Simulation summary

crystal & space group & system & experiment & method & remark & result \\
\hline
SrMnN2 & P21/c & - & - & r2SCAN & - & modulus of rigidity (G) 28 GPa; Young modulus 76 GPa \\
tetragonal HfVSi (110) & P4/nmm, no. 129 & - & - & r2SCAN & - & surface energy 2.5 J/m^2 \\
Fe2GeSi & P4/mmm & (001) surface & - & the study of adsorption in HSE06 (starting from r2SCAN's structures) & - & hybrid-DFT (HSE06) adsorption energy for *H -0.28 eV \\
Hf3BN2 & Immm & - & - & r2SCAN & - & ΔE_H* (r2SCAN) -0.49 eV; ΔE_Cl* (r2SCAN) -1.95 eV; hydrogen adsorption energy minus chlorine adsorption energy with the r2SCAN meta-GGA functional 1.46 eV \\
tetragonal GaVO$_4$ & I$\bar{4}$, no. 82 & - & - & r2SCAN & - & net magnetization 0.0 μB per atom \\
B2 FeCo & Pm-3m & - & ordered moment = 2.8 μB (for Fe, ordered alloy, approximate, neutron diffraction and magnetization), saturation magnetisation = 2.433 T (wairauite) & r2SCAN & - & largest atomic magnetic moment 3.09 μ_B; saturation magnetization 2.46 T; spin polarization ratio at the Fermi energy (absolute value) 18 %; energy of the lowest non-ferromagnetic order relative to the ferromagnetic state 339 meV per magnetic atom \\
orthorhombic Li$_7$Ba$_2$NiN$_4$ & Imm2, no. 44 & - & - & r2SCAN & the magnetic order is undecided & net magnetization 0.1 μB per atom \\
Al2Sn(BO3)2F2 & I41/amd & interstitial H & - & the study of a defect (r2SCAN, against HSE06's band edges) & - & defect formation energy at mid-gap under the most favorable growth conditions 2.01 eV \\
scheelite SrWO4 & I41/a & neutral O vacancy, O-rich & - & r2SCAN & - & defect formation enthalpy ΔH$_f$ 5.7 eV \\
monoclinic Sc$_3$Hf$_4$N$_8$ & C2/m, no. 12 & - & - & r2SCAN+rVV10 & 100% if the elements aren't told apart & Wulff area ratio A$_{hkl}$/A$_{total}$ for the dominant form 34 % \\
cubic WSi$_{15}$F$_{64}$ & P$\bar{4}$3m, no. 215 & - & - & rev-vdW-DF2 & - & atomic volume 16 Å3/atom \\
orthorhombic Ba$_2$AsS$_3$I & Pnma, no. 62 & Ba vacancy (V$_{Ba}$) & - & the study of a defect in DD-RSH-CAM (with r2SCAN+rVV10's lattice and size correction) & - & donor level below the CBM (DD-RSH-CAM) 2.91 eV; acceptor charge transition level (CTL) of the defect above E$_V$ in DD-RSH-CAM 1.22 eV; distance of the deepest charge transition level from the closer band edge, calculated with DD-RSH-CAM 1.22 eV \\
triclinic Y$_7$Zr$_8$OsN$_{16}$ & P$\bar{1}$, no. 2 & - & - & r2SCAN & - & ΔE$_f$ -1.8 eV/atom \\
Bi12GaO20 & I23 & (111) surface & - & r2SCAN+rVV10 & - & surface energy 0.8 J/m^2 \\
half-Heusler YPdSb & F$\bar{4}$3m, no. 216 & - & - & HSE06 & - & calculated minimum direct energy gap 1.34 eV; calculated electronic band gap E$_g$ with SOC included 0.34 eV \\
Ag16Al7B8BiO32 & I-4 & - & - & HSE06 & - & calculated electronic band gap E$_g$ with SOC included 1.50 eV; ρ 6.30 g/cc; E$_{hull}$ (compound itself excluded from the hull) 97 meV/atom \\
rhombohedral Pt$_5$Cu$_3$ & R$\bar{3}$m, no. 166 & interstitial O atom (O$_{i}$) & - & r2SCAN & - & O binding energy (one added atom) -0.57 eV; effective volume of one added oxygen atom 8.5 Å3; total magnetic moment of the cell with one extra O atom relative to the pristine cell 0.00 μ_B \\
trigonal Sb$_2$S & P$\bar{3}$m1, no. 164 & - & - & optB86b-vdW & - & ΔE$_f$ -0.1 eV/atom \\
tetragonal Ag$_3$SbO$_4$ & P4$_1$22, no. 91 & - & - & r2SCAN & - & ΔE$_f$ -0.8 eV/atom \\
monoclinic ordered Ta$_{2.5}$Nb$_{0.5}$C$_2$ & C2/m, no. 12 & dilute Lu impurity & - & r2SCAN & - & Lu solution energy E$_{sol}$ -0.23 eV; enthalpy of solution of Lu at saturation 0.51 eV; ΔV per Lu atom 5.1 Å3 \\
tetragonal LiTl$_2$CuSe$_4$ & I$\bar{4}$, no. 82 & - & - & HSE06 & - & calculated minimum direct energy gap 0.69 eV; calculated electronic band gap E$_g$ with SOC included 0.59 eV; ρ 6.24 g/cc; E$_{hull}$ (compound itself excluded from the hull) 2 meV/atom \\
tetragonal MgSnP$_2$ & I$\bar{4}$2d, no. 122 & - & - & HSE06+D3 & - & calculated minimum direct energy gap 2.26 eV; calculated electronic band gap E$_g$ with SOC included 2.24 eV; ρ 3.55 g/cc; E$_{hull}$ (compound itself excluded from the hull) 21 meV/atom \\
calcium ferrite-type NaScTiO$_4$ & - & - & - & r2SCAN+rVV10 & - & net magnetization 0.0 μB per atom \\
cubic Ti$_2$ReOs (111) & Fm$\bar{3}$m, no. 225 & - & - & r2SCAN+rVV10 & - & electron work function 4.1 eV \\